Calculated properties

Within GGA-PBEsol, TaVCo [P4/nbm] is found to have a DOS within ~0.4 eV of EF of 1.092 states/eV per atom.

A neutral vanadium antisite on the Mn site (next to 6 Mn and 8 V) in tetragonal intermetallic TaV2Mn3 [P4/mmm] (24 atoms/cell) was studied in r²SCAN, where its DOS within ~0.4 eV of EF equals 0.500 states/eV per atom.